Computed values

Within rSCAN, a neutral missing Pd atom (VPd) in Pd2BaAs2 (P2/m, #10) (30 atoms per supercell) is found to have a N(E) within ~0.4 eV of EF of 0.346 states/eV per atom. Within vdW-DF-C09, Fe substituting for Ru in Ru2CoNi (Pmmm) (25% Fe) is found to have a N(E) within ~0.4 eV of EF of 1.372 states/eV per atom, a spin polarization near the Fermi level of -1.92 %, a total magnetic moment per cell of 4.034 μB and a max. atomic spin moment ms of 2.251 μB. CsCl-type AlPd was studied in GGA-PBE, where its N(E) within ~0.4 eV of EF equals 0.343 states/eV per atom. PbTa3 (Pm-3n, #223) was studied in LDA (remark: doubtful), where its N(E) within ~0.4 eV of EF equals 0.888 states/eV per atom. Within GFN1-xTB (tight binding), Cl at the Se position (ClSe) (site 2 of 4) in MoWNb2Se8 (Pmm2, #25) (1 out of 16) (remark: doubtful: it relaxed to a cell whose proportions differ from the given one's by over 8%) is found to have a N(E) within ~0.4 eV of EF of 0.490 states/eV per atom. CuSr2O2Br2 (I4/mmm, #139) was studied in r2SCAN+D3(BJ), where its N(E) within ~0.4 eV of EF equals 0.123 states/eV per atom. Within r2SCAN+rVV10, Nb at the W position (NbW) in WHfN2 (P-6m2, #187) (Nb doping level: 25%) is found to have a N(E) within ~0.4 eV of EF of 0.164 states/eV per atom. Li2Si (R-3m, #166) was studied in GGA-PBE, where its N(E) within ~0.4 eV of EF equals 0.195 states/eV per atom. Al3NbTi2 (P-3m1, #164) was studied in GGA-PBEsol, where its N(E) within ~0.4 eV of EF equals 0.682 states/eV per atom. Within GGA-PBE, Nb at the Mo position (NbMo) in MoReO6 (P4mm, #99) (1 out of 4) is found to have a N(E) within ~0.4 eV of EF of 0.166 states/eV per atom. anti-CdI2-type disilver monofluoride was studied in LDA, where its N(E) within ~0.4 eV of EF equals 0.121 states/eV per atom. Ga substituting for Si in CaGeSi (Cm) (1 in 12) was studied in GGA-PBE, where its N(E) within ~0.4 eV of EF equals 0.170 states/eV per atom. Mn substituting for Cu (next to 2 Ag, 6 Cu and 4 Pt) in PtAgCu2 (Pmm2) (25% Mn) was studied in LAK, where its N(E) within ~0.4 eV of EF equals 0.299 states/eV per atom, its spin polarization near the Fermi level equals -6.22 %, its total magnetic moment per cell equals 4.43 μB and its max. atomic spin moment ms equals 4.092 μB. Within GGA-PBEsol, TiNbAlC (P-3m1) is found to have a N(E) within ~0.4 eV of EF of 0.347 states/eV per atom. TaSe4 (P4/mcc, #124) was studied in PW91, where its N(E) within ~0.4 eV of EF equals 0.270 states/eV per atom. Within r²SCAN, Hf3NbC4 (R-3m) is found to have a N(E) within ~0.4 eV of EF of 0.210 states/eV per atom. Within GGA-PBEsol, Nb at the Ti position (NbTi) in Al2Ti (I41/amd, #141) (1 out of 8) is found to have a N(E) within ~0.4 eV of EF of 0.464 states/eV per atom. Si2CGe (Pmm2) was studied in TPSS, where its N(E) within ~0.4 eV of EF equals 0.098 states/eV per atom. ZrTaSi2 (R-3m) was studied in AM05, where its N(E) within ~0.4 eV of EF equals 0.513 states/eV per atom. rocksalt titanium(III) nitride was studied in GGA-PBE, where its N(E) within ~0.4 eV of EF equals 0.400 states/eV per atom. K substituting for La in CaCu5-type LaNi5 (P6/mmm) (25% K) was studied in GGA-PBE, where its N(E) within ~0.4 eV of EF equals 1.190 states/eV per atom, its spin polarization near the Fermi level equals -27.51 %, its total magnetic moment per cell equals 5.024 μB and its max. atomic spin moment ms equals 0.328 μB. Sb substituting for Ir in RuIrO4 (Cmmm) (1 in 4) was studied in GGA-PBEsol, where its N(E) within ~0.4 eV of EF equals 0.490 states/eV per atom. Within PBE+D3(BJ), a neutral Ta antisite on the Mo site (TaMo) (site 2 of 2) in Mo2WTaSe8 (Pmm2, #25) (24 atoms per supercell) (remark: doubtful) is found to have a N(E) within ~0.4 eV of EF of 0.402 states/eV per atom. I at the Se position (ISe) (next to 2 Ta and 1 Zr) in a sheet of TaZrHfSe6 (1 out of 18) was studied in GGA-PBEsol, where its N(E) within ~0.4 eV of EF equals 0.302 states/eV per atom. Y at the Hf position (YHf) in WHfO4 (P4/mmm, #123) (1 out of 4) was studied in GGA-PBEsol, where its N(E) within ~0.4 eV of EF equals 0.541 states/eV per atom. Within GGA-PBEsol, Ni4GeSi3 (Pm, #6) is found to have a N(E) within ~0.4 eV of EF of 0.304 states/eV per atom. Within LAK, AlCaAs (P3m1, #156) is found to have a N(E) within ~0.4 eV of EF of 0.055 states/eV per atom. Within r2SCAN+SOC, A15 Nb3Ga (Pm-3n) is found to have a N(E) within ~0.4 eV of EF of 1.186 states/eV per atom. Neutral H at an interstitial site (H_i) in CdSe (cadmium(II) selenide) (Fm-3m, #225) (32 atoms per supercell) was studied in GGA-PBE, where its N(E) within ~0.4 eV of EF equals 0.075 states/eV per atom. Al at the Si position (AlSi) in Rh2ThSi2 (I4/mmm, #139) (1 out of 10) was studied in GGA-PBEsol, where its N(E) within ~0.4 eV of EF equals 0.532 states/eV per atom. Ta substituting for Zr in ZrTe2 (P-3m1) (under +1.5% of biaxial strain in the (0001) plane, 25% Ta) was studied in GGA-PBE, where its N(E) within ~0.4 eV of EF equals 0.429 states/eV per atom. Within WC, full-Heusler SnNi2V is found to have a N(E) within ~0.4 eV of EF of 1.169 states/eV per atom, a spin polarization near the Fermi level of 33.58 % and a max. atomic spin moment ms of 0.782 μB.